First-principles data

1. CsCl-type GaRh: GGA-PBEsol e-ph coupling constant 0.245, electronic mean free path ℓ at 300 K 14.17 nm
2. B$_{2}$HfTa (space group Amm2, orthorhombic): GGA-PBEsol e-ph coupling constant 0.302, electronic mean free path ℓ at 300 K 10.25 nm
3. Mo$_{2}$NiRu (space group Pmmm, orthorhombic): r²SCAN e-ph coupling constant 0.681, electronic mean free path ℓ at 300 K 5.159 nm
4. NbTiSi2 (space group Pmn21): r²SCAN e-ph coupling constant 0.378, electronic mean free path ℓ at 300 K 6.038 nm
5. CaCu (space group Pm$\bar{3}$m, cubic): GGA-PBEsol (remark: doubtful: two programs disagree under PBEsol) e-ph coupling constant 0.419
6. HfZnCuAl (space group F-43m): r²SCAN e-ph coupling constant 0.379, electronic mean free path ℓ at 300 K 8.676 nm
7. TaHfV2N4 (space group Pmm2): r²SCAN e-ph coupling constant 0.409, electronic mean free path ℓ at 300 K 3.119 nm
8. ordered Hf$_{0.5}$Zr$_{0.5}$Al$_{2}$ (space group F$\bar{4}$3m, cubic): r²SCAN (remark: doubtful) e-ph coupling constant 0.068, electronic mean free path ℓ at 300 K 34.05 nm
9. fcc aluminium, +3.38% shear strain between [001] and [110]: GGA-PBEsol e-ph coupling constant 0.413, electronic mean free path ℓ at 300 K 22.68 nm [measured: unstrained Al (fcc, Fm-3m): electron–phonon coupling constant 0.42 (proximity tunnelling spectroscopy)]
10. CHfN$_{2}$Ta$_{2}$ (space group Immm, orthorhombic): r²SCAN e-ph coupling constant 0.852, electronic mean free path ℓ at 300 K 4.285 nm
11. Ag (space group Fm-3m), -2% uniaxial strain along [110]: r²SCAN e-ph coupling constant 0.139, electronic mean free path ℓ at 300 K 50.37 nm [measured: unstrained Ag (Fm-3m): electron–phonon coupling constant 0.11 (tunnelling)]
12. AlCuPtTi (space group F$\bar{4}$3m, cubic): GGA-PBEsol (remark: doubtful) e-ph coupling constant 0.483, electronic mean free path ℓ at 300 K 2.785 nm
13. Al$_{3}$Cu (space group P2$_{1}$/m, monoclinic): r²SCAN e-ph coupling constant 0.348, electronic mean free path ℓ at 300 K 16.52 nm
14. In2NAs (space group P3m1), +3% biaxial strain in the (10-10) plane, other dimensions held: r²SCAN (remark: doubtful) e-ph coupling constant 0.261, electronic mean free path ℓ at 300 K 10.76 nm
15. AgBaGa$_{2}$In (space group Imm2, orthorhombic): r²SCAN e-ph coupling constant 0.496, electronic mean free path ℓ at 300 K 7.710 nm
16. GaLaZn (space group Ima2, orthorhombic), on the lattice of LaZnAl: r²SCAN e-ph coupling constant 0.284, electronic mean free path ℓ at 300 K 7.173 nm